We ran HSE on a sheet of InBiSb4Se6Te3 (remark: doubtful: it includes the strain energy of another functional's geometry) and found that its E_mix (reference: Bi2Sb4Se6Te3 and In2Sb4Se6Te3 sheets of the same type) is 1.466 meV atom⁻¹.